MgRhPtAl (space group F-43m) | r2SCAN meta-GGA | imaginary part of the interband dielectric function at 0.5 eV: 40 | imaginary part of the interband dielectric function at 0.75 eV: 27 | imaginary part of the interband dielectric function at 1 eV: 22 | imaginary part of the interband dielectric function at 1.25 eV: 20 | imaginary part of the interband dielectric function at 1.5 eV: 19 | imaginary part of the interband dielectric function at 2 eV: 16
As1 Ba7 Bi2 O2 (space group #139) | r²SCAN+rVV10 | imaginary part of the interband dielectric function at 0.5 eV: 9.3 | imaginary part of the interband dielectric function at 0.75 eV: 4.2 | imaginary part of the interband dielectric function at 1 eV: 3.0 | imaginary part of the interband dielectric function at 1.25 eV: 1.8 | imaginary part of the interband dielectric function at 1.5 eV: 1.2 | imaginary part of the interband dielectric function at 2 eV: 4.6
Ba1 Ca4 Si3 (space group #123) | r2SCAN meta-GGA | imaginary part of the interband dielectric function at 3 eV: 11 | imaginary part of the interband dielectric function at 5 eV: 6.6
Cu1 Ni6 W1 (space group #123) | r2SCAN meta-GGA | imaginary part of the interband dielectric function at 3 eV: 18 | imaginary part of the interband dielectric function at 5 eV: 6.9
ordered Zr<sub>0.5</sub>Ti<sub>0.5</sub>Pd<sub>7</sub> (space group #123) | r2SCAN meta-GGA | imaginary part of the interband dielectric function at 0.5 eV: 86 | imaginary part of the interband dielectric function at 0.75 eV: 48 | imaginary part of the interband dielectric function at 1 eV: 36 | imaginary part of the interband dielectric function at 1.25 eV: 28 | imaginary part of the interband dielectric function at 1.5 eV: 35 | imaginary part of the interband dielectric function at 2 eV: 29
Zr3Pt12Ga (space group P4/mmm) | r2SCAN meta-GGA | imaginary part of the interband dielectric function at 3 eV: 25 | imaginary part of the interband dielectric function at 5 eV: 9.4
Er1 Mn1 Ni4 (space group #216) | r2SCAN meta-GGA | imaginary part of the interband dielectric function at 3 eV: 10 | imaginary part of the interband dielectric function at 5 eV: 7.4
La5CoBi2 (space group Pbam) | r²SCAN+rVV10 | imaginary part of the interband dielectric function at 3 eV: 12 | imaginary part of the interband dielectric function at 5 eV: 10